Computed values

r2SCAN meta-GGA run on Fe2Pd8Zn (C2/m, No. 12) finished: magnetic moment per atom = 0.78 Bohr magnetons per atom
r2SCAN meta-GGA run on As2FeV (Pmn21, No. 31) finished: magnetic moment per atom = 0.76 Bohr magnetons per atom
r2SCAN meta-GGA run on V2Ni3 (Cmcm) finished: magnetic moment per atom = 0.00 Bohr magnetons per atom
r²SCAN+rVV10 run on BrCl3Re (C2/m, No. 12) finished: magnetic moment per atom = 0.00 Bohr magnetons per atom